We ran LAK on r2SCAN geometries on an O atom (bonded to 1 Ga and 2 Zn; 2.48 Å from the defect) at an O vacancy (charge +2; the missing O was bonded to 3 In and 1 Zn; nearest metals Zn at 1.7 Å, In at 2.2 Å, In at 2.3 Å, Ga at 3.1 Å and Ga at 3.3 Å) in a-InGaZnO4 (remark: such values missed their lab check; a learned potential made the glass; includes a lasting rearrangement of the glass) and found that its nuclear quadrupole coupling constant C_Q of ¹⁷O is 6.55 MHz.